First-principles data

r2SCAN+rVV10 predicts that Cs2K2BeP2 (R-3m, No. 166) has a mass density of 2.76 g/cm^3, a decomposition energy ΔEd (compound minus competing phases) of 26 meV/atom and a cohesive energy of 2.55 eV/atom.
r2SCAN+rVV10 gives Cs2AgNbSe4 (Fddd) a mass density of 4.71 g/cm^3 and a cohesive energy of 3.91 eV/atom.
r2SCAN+U predicts that CrF2 (chromium(II) fluoride) (P4_2/mnm, No. 136) has a mass density of 3.59 g/cm^3. In experiments on CrF2 (monoclinic, P21/c), the density is 3.79 g/cm³.
PBE gives CrMnPt2 (I4/mmm, No. 139) a mass density of 14.34 g/cm^3, a decomposition energy ΔEd (compound minus competing phases) of -12 meV/atom, a cohesive energy of 5.19 eV/atom and a density of states at the Fermi level of 0.67 per eV per atom.
r²SCAN predicts that KMgVO4 (potassium magnesium vanadate) (I-4, No. 82) has a mass density of 2.44 g/cm^3 and a cohesive energy of 5.30 eV/atom.
r²SCAN predicts that Na8Cd3S7 (Cm) has a mass density of 2.84 g/cm^3, a decomposition energy ΔEd (compound minus competing phases) of 74 meV/atom and a cohesive energy of 2.88 eV/atom.
r²SCAN predicts that Ca4TeSeS2 (R-3m, No. 166) has a mass density of 3.44 g/cm^3, a decomposition energy ΔEd (compound minus competing phases) of 35 meV/atom and a cohesive energy of 4.64 eV/atom.
r2SCAN+rVV10 predicts that Ta2Si3Te (P4/nmm) has a mass density of 9.28 g/cm^3, a cohesive energy of 5.94 eV/atom and a density of states at the Fermi level of 0.298 per eV per atom.